First-principles data

aqueous [Cu(C2H6O2)(H2O)5]²⁺ (octahedral, doublet, ligand bound by 1 alcohol OH, protonated at alcohol O and coordinated alcohol O; ligand, in any protonation state: ethylene glycol) was studied in ωB97M-V/SMD//B3LYP-D4 with no outer waters, where its intrinsic atomic orbital charge on Cu equals 1.47 e, its intrinsic atomic orbital charge on the ethylene glycol ligand equals 0.18 e, its mean intrinsic atomic orbital charge per water ligand equals 0.07 e, its intrinsic atomic orbital charge on the most positive H equals 0.442 e and its spin population on Cu equals 0.80. tetragonal (P42/nmc) Hf0.25Zr0.75O2 with uncompensated vacancies on 3.12% of the O sites (stress-free, one quasi-random Zr24Hf8O62 cell) was studied in LDA (remark: the same calculation in r2SCAN+rVV10 missed its lab check), where its energy relative to the polar Pca21 phase equals 17.4 meV per formula unit. gaseous CHF2CH2 (name: 2,2-difluoroethyl radical) was studied in ωB97M-V//ωB97X-D3(BJ), where its change in the cation's energy on relaxing from the neutral's geometry (the cation is rearranged) equals -2.77 eV and its change in the anion's energy on relaxing from the neutral's geometry (the anion is in loosely held pieces) equals -1.07 eV. Within PBEsol on HSE06 geometries, the phosphorus–hydrogen complex (P(Si)–H(i)) in 4H-SiC (4H polytype, charge +1, spin 1/2, on the hexagonal site of Si, about C3v symmetry, nucleus: Si with 4 C at 1.86 to 1.93 Å, 2.65 Å from the atom with the most spin, mean of 3 alike) (remark: this charge is never the stable one; the isotropic part lacks core polarization) is found to have an isotropic ²⁹Si hyperfine coupling a of -43.5 MHz and an axial ²⁹Si hyperfine coupling b (A∥ = a + 2b) of -0.94 MHz. a free-standing (111) film of 5 cation layers cut from polar orthorhombic (Pca21) Hf0.5Zr0.5O2 (polar axis c, Hf and Zr in alternate planes, with 1 × (NH2⁻ added on the positive face and H⁺ added on the negative face) per 45 Å² cell) was studied in r2SCAN+rVV10 (remark: not checked against measurements), where its surface stress along the cell's 7.14 Å edge (positive if tensile) equals 5.32 N/m, its surface stress perpendicular to the cell's 7.14 Å edge (positive if tensile) equals 2.62 N/m and its magnitude of the shear surface stress along the cell's 7.14 Å edge equals 0.10 N/m. Within ωB97M-V//ωB97X-D3(BJ), gaseous TiCl3Br (name: bromotrichlorotitanium) is found to have a Ti 3d share of the extra electron's orbital in the relaxed anion of 72 %, a Cl 3p share of the extra electron's orbital in the relaxed anion of 14 %, a Br 4p share of the extra electron's orbital in the relaxed anion of 6 %, a share of the extra electron's orbital in the relaxed anion that lies outside the free atoms' occupied shells of 8 % and a root-mean-square radius of the extra electron's orbital in the relaxed anion of 1.3 Å. Within HSE06//r2SCAN+rVV10, MgO(100), bare before modification, with each of 2.8 O per nm² replaced by 2 Br (surface unit cell of 1.41 nm²) (remark: a rebuilt layer, which a real surface needn't reach) is found to have a shift of the vacuum level from the unmodified surface (against the potential deep in the slab) of 2.42 eV. Within r²SCAN, Mo Σ5 (001) twist GB (bcc) with Cl (solute coverage of one atom per 0.99 nm²) (remark: not checked against measurements) is found to have a free-surface segregation energy from a substitutional site in bulk Mo (negative if bound) (solute at its most stable site on either fracture surface) of -6.56 eV.